Zr<sub>3</sub>WCoRuSi<sub>3</sub> [Pm] | PBE | ρ<sub>calc</sub> 8.131 g/cm^3 | mean nearest-neighbor separation 2.551 angstrom | a 6.669 angstrom | unit-cell edge length b 3.617 angstrom | c 6.764 angstrom | lattice angle β of the conventional cell 118.5 deg
palladium diantimonide [Pa-3], Ge<sub>Sb</sub> defect, doped with 6.25% germanium | PBEsol | density of states within about 0.4 eV of the Fermi energy 0.353 states/eV per atom
Ga<sub>2</sub>NP [Pmn2<sub>1</sub>], (100) surface plane, 7.0 Å thick layer | PBE | electron affinity (EA) 3.39 eV
Al<sub>4</sub>As<sub>3</sub>P [P-43m], neutral Al<sub>P</sub> defect, cell size N<sub>atoms</sub> = 64 | WC | total magnetization of the cell 2 Bohr magnetons | largest on-site spin moment 0.566 Bohr magnetons
FePt<sub>4</sub>Ni<sub>3</sub> intermetallic [P-4m2], neutral Fe<sub>Ni</sub> defect (next to 4 Ni and 8 Pt), cell size N<sub>atoms</sub> = 32 | AM05 | density of states within about 0.4 eV of the Fermi energy 1.172 states/eV per atom | DOS spin polarization near E<sub>F</sub> -31.53 % | total magnetization of the cell 27.37 Bohr magnetons | largest on-site spin moment 2.921 Bohr magnetons
CrTaO4 [Cmmm] | PET-OMat-S (machine-learned potential) | wavenumber of the lowest-lying optical phonon at the Brillouin zone centre (negative if imaginary) 43.17 cm^-1
Ti2HfCN2 [P-3m1] | PBEsol | wavenumber of the lowest-lying optical phonon at the Brillouin zone centre (negative if imaginary) 134.7 cm^-1
manganese germanide Mn<sub>3</sub>Ge [Pm-3m] | PBE | net spin moment 1.31 μ_B/atom; vs observed: Mn3Ge (D0_22, I4/mmm): saturation moment per atom = 0.23 μB (298 K, composition Mn3.4Ge)